crystal  symmetry  functional  volume [Å³ per atom]
Ba2YPaO6  Fm-3m  r2SCAN+rVV10  16.9
BeBr4Zn  I-4  r²SCAN  28.0